Calculated properties

dissociation of adsorbed CH3OH into adsorbed CH2OH and H on Ir(211) with 1.6 preadsorbed Cp ligands per nm², 1.82 nm² cell | rev-vdW-DF2 | C-H distance in the transition state (breaking bond) 1.44 Å | magnitude of the transition state's imaginary frequency (rigid slab) 686 cm-1 | net Bader charge on the adsorbate in the transition state 0.02 e | zero-point correction to the forward barrier -0.14 eV
the reaction Rh(acac)(CO)2* → Rh(CH3C(O)CHC(CH2)O)(CO)2* + H* on Rh(211) precovered with 7.9 O per nm², 1.78 nm² cell, acac: acetylacetonate | rev-vdW-DF2 (remark: the layer rearranges into a higher form than its reference, and a lower one may exist) | C-H distance in the transition state (breaking bond) 1.55 Å | magnitude of the transition state's imaginary frequency (rigid slab) 932 cm-1 | net Bader charge on the adsorbate in the transition state 0.01 e | zero-point correction to the forward barrier -0.18 eV
the reaction (CH3)2NNH2* → CH3N(CH2)NH2* + H* on Mo(110) precovered with 10.7 NH per nm², 1.12 nm² cell | rev-vdW-DF2 | C-H distance in the transition state (breaking bond) 1.47 Å | magnitude of the transition state's imaginary frequency (rigid slab) 1037 cm-1 | net Bader charge on the adsorbate in the transition state -0.30 e | zero-point correction to the forward barrier -0.12 eV
CH3CH(CH3)NCCH2* dissociating to CH3C(CH3)NCCH2* + H* on Al/Cu-terminated η2-CuAl(001) (b < c < a) | rev-vdW-DF2 | C-H distance in the transition state (breaking bond) 1.67 Å | magnitude of the transition state's imaginary frequency (rigid slab) 443 cm-1 | net Bader charge on the adsorbate in the transition state -1.60 e | zero-point correction to the forward barrier -0.17 eV